Calculated properties

We ran rev-vdW-DF2 on bismuth oxytelluride (Bi₂O₂Te) (space group R3m, no. 160) and found that its lattice constant a is 3.852 Å, its lattice constant c is 25.16 Å, its density is 8.898 g/cm³, its mean distance to the nearest neighbour is 2.574 Å, its shortest distance from Te to its first shell of neighbours is 2.978 Å and its longest distance from Te to its first shell of neighbours is 2.978 Å.